Calculated properties

wurtzite GaN co-doped with Be (8.33% of cation sites) and Ti (8.33% of cation sites), zero stress, single Ga40Be4Ti4N48 SQS, homogeneous polarization switching via the nonpolar h-BN-like phase | HSE06 on r2SCAN+rVV10 geometries (remark: not checked against measurements) | energy barrier for polarization reversal 373.7 meV per formula unit
surface reaction HCOOH* → COOH* + H* on the (111) face of iridium at an initial methylcyclopentadienyl (MeCp) coverage of 1.9 nm⁻², 1.61 nm² of surface per periodic cell | harmonic transition-state theory on r2SCAN+rVV10//rev-vdW-DF2 (remark: the same calculation in rev-vdW-DF2 missed its lab check on clean surfaces' barriers) | log10 k_fwd (s⁻¹) at 200 °C 8.6 | log10 k_fwd (s⁻¹) at 300 °C 9.1 | log10 k_fwd (s⁻¹) at 400 °C 9.4 | log10 of the reverse rate coefficient in s⁻¹ per surface site at 300 °C, for unit coverages of the reacting species 0.5
amorphous mixed oxide of indium, gallium and zinc in the atomic proportions 2:1:3, Zn atom (bonded to 4 O at 1.97 to 2.11 Å), quenched, defect-free, sample ID 3 | r2SCAN with semicore states (remark: such values missed their lab check; a learned potential made the glass) | ⁶⁷Zn quadrupole coupling C_Q (eQV_zz/h) 23.7 MHz
near-interface interstitial H atom in the pseudomorphic Al0.5Ga0.5N-on-GaN(0001) stack, 2.7 Å from interface 1 on the GaN side, Ga-polar GaN(0001)/Al0.5Ga0.5N, bound to 1 N in the +1 charge state and 3 Ga in the -1 state | HSE06 (remark: one site in one model; this method missed its lab check) | isotropic part of the 1H hyperfine tensor at the atom with the largest spin, charge state 0 1199.1 MHz
gaseous GaMe3(OMe2), name: (dimethyl ether)trimethylgallium | binary-encounter-Bethe (BEB) theory on G0W0 levels//ωB97X-D3(BJ) (remark: not checked against measurements) | incident electron energy at maximum ionization cross section 75 eV
LaCl3 (bulk) (P63/m), etch reaction LaCl3(s) + 2 PF3(g) → LaCl3(PF3)2(g) | ωB97M-V//r2SCAN+rVV10 (remark: only r2SCAN+rVV10 has a lab check's verdict) | overall reaction energy per atom removed 3.07 eV
substitutional P at the Si dangling-bond site (three C neighbours) near the interface between Al2O3 and 4H-SiC(0001), at a depth of 0.9 Å in 4H-SiC, measured from interface 1 between its Si face (0001) and Al2O3 | HISS (remark: one site in one model; the same calculation in HSE06 missed its lab check) | trap energy E_T − E_V for the +2/+1 transition, with E_V of 4H-SiC 0.12 eV | trap energy E_T − E_V for the +1/0 transition, with E_V of 4H-SiC 0.99 eV
a-In-Ga-O (cation ratio In:Ga = 2:1), O atom (bonded to 4 In; 3.40 Å from the defect) at an O vacancy (charge +2; the missing O was bonded to 1 In and 2 Ga; nearest metals Ga at 2.6 Å, In at 2.7 Å, In at 2.9 Å, Ga at 2.9 Å and Ga at 3.5 Å) | r2SCAN (remark: not checked against measurements; a learned potential made the glass; includes a lasting rearrangement of the glass; without the cell's charged background, about 0.2 eV higher per unit of positive charge; with the core hole its sign may differ) | O 1s binding energy shift without final-state effects, relative to the O average in the defect-free film 0.01 eV | defect-induced initial-state shift in the O 1s binding energy of the same atom -0.37 eV